We ran r2SCAN+rVV10 on HfZnF6 (R-3, no. 148) and found that its total magnetic moment per atom is 0.00 μ_B/atom. We ran DFT-r2SCAN on Ca2NiPt (Pm-3m) and found that its total magnetic moment per atom is 0.07 μ_B/atom.